DFT results

r2SCAN gives a Gd5Y3O12(101) slab (I212121, no. 24) (GdO2-terminated, with Y2O beneath, from the bulk band edges) an ionization potential (IP) of 5.0 eV.
r2SCAN gives a cubic Lu2O3(111) slab (terminated by 3 O, with 3 O and 3 O beneath, from the bulk band edges) an ionization potential (IP) of 6.1 eV.
HSE06 gives a BiCu2O4(211) slab (I41/a, no. 88) (Cu-terminated, with O beneath, from the bulk band edges) an ionization potential (IP) of 6.0 eV.
HSE06 gives the (11-1) surface of Cd2Si2AsP3 (C2) (ending in P over CdSi, from the bulk band edges) an ionization potential (IP) of 5.6 eV.